{"formula": "cation-deficient wurtzite ZnO with 2.08% of cation sites vacant to compensate In on 4.17% of cation sites", "case": "stress-free, Zn45In2O48 SQS supercell, one configuration", "xc": "HSE06 on r2SCAN+rVV10 geometries", "remark": "this method missed its lab check", "calculated bandgap energy (counting any defect levels) [eV]": 2.21}
{"formula": "5-layer stack of WS2 in AbA BcB CaC AbA BaB stacking", "case": "stacking listed bottom to top, anions in uppercase", "xc": "HSE06 on r2SCAN+rVV10 geometries", "remark": "not checked against measurements", "calculated bandgap energy [eV]": 1.62}
{"formula": "antipolar orthorhombic (Pbca) HfO2 with Zr on 75% of the cation sites, with the dopants filling adjacent cation planes in turn, normal to the polar phase's c axis", "case": "relaxed lattice, Zr24Hf8O64 simulation cell", "xc": "r2SCAN+rVV10", "calculated bandgap energy (counting any defect levels) [eV]": 4.41}
{"formula": "polar orthorhombic (Pca21) HfO2 with W on 6.25% of the cation sites and compensating vacancies on 3.12% of the cation sites", "case": "stress-free, one quasi-random Hf29W2O64 cell, lowest unconstrained path found for polarization reversal in 32 formula units", "xc": "HSE06 on r2SCAN+rVV10 geometries", "calculated bandgap energy (at the transition state) [eV]": 4.06}
{"formula": "non-polar orthorhombic (Pbcn) HfO2 with Y on 6.25% of the cation sites, compensating vacancies on 1.56% of the O sites and uncompensated vacancies on 3.12% of the O sites", "case": "stress-free, Hf30Y2O61 SQS supercell, one configuration", "xc": "r2SCAN+rVV10", "remark": "not checked against measurements; an electronic state is unsure", "calculated bandgap energy (counting any defect levels) [eV]": 1.17}
{"formula": "vacancy-compensated Y-doped Pca2₁ ZrO2, Y on 6.25% of cation sites and vacancies on 1.56% of O sites", "case": "Zr30Y2O63 SQS (one configuration), (111) film strained biaxially by -1%, collective polarization reversal, o-t-o path", "xc": "HSE06 on r2SCAN+rVV10 geometries", "calculated bandgap energy (at the transition state) [eV]": 5.16}
{"formula": "lutetium-doped wurtzite Al0.83Sc0.17N (12.5% of cation sites)", "case": "stress-free, Al34Sc8Lu6N48 SQS supercell, one configuration", "xc": "HSE06 on r2SCAN+rVV10 geometries", "remark": "this method missed its lab check", "calculated bandgap energy (counting any defect levels) [eV]": 4.70}
{"formula": "polar orthorhombic (Pca21) Hf0.5Zr0.5O2 with Se on 3.12% of the anion sites", "case": "stress-free, Hf16Zr16O62Se2 SQS supercell, one configuration", "xc": "LDA", "remark": "not checked against measurements", "calculated bandgap energy (counting any defect levels) [eV]": 2.04}